| compound | symmetry | case | method | result |
|---|---|---|---|---|
| AlGeOSc | R3̄m | - | r2SCAN | DOS within ~0.2 eV of EF 0.103 states/eV per atom |
| AgFe | P4/mmm | - | rSCAN | DOS within ~0.2 eV of EF 0.603 states/eV per atom; average vF 5.416 10⁵ m/s; degree of spin polarisation around EF -54.99 %; maximum local spin moment 3.102 μB |
| Ge₂SrZn₂ | I4/mmm | at 1 GPa | r2SCAN | DOS within ~0.2 eV of EF 0.175 states/eV per atom |
| NbS₄Sb | P6̄m2 | - | LDA | DOS within ~0.2 eV of EF 0.623 states/eV per atom |
| CoGe₂Pd₃Si₂ | Pm | at 6 GPa | PBEsol | DOS within ~0.2 eV of EF 0.284 states/eV per atom |
| TaWSi4 | Cmmm | -2.25% uniaxial strain along [001], other dimensions held | AM05 | DOS within ~0.2 eV of EF 0.238 states/eV per atom |
| FeB-type MnB | Pnma | - | PBEsol | DOS within ~0.2 eV of EF 0.588 states/eV per atom; degree of spin polarisation around EF 28.78 %; maximum local spin moment 1.823 μB |
| Co₂InNi | I4/mmm | (001) in-plane biaxial strain of +1.2% | r2SCAN | DOS within ~0.2 eV of EF 0.758 states/eV per atom; average vF 3.559 10⁵ m/s; degree of spin polarisation around EF -56.77 %; maximum local spin moment 1.844 μB |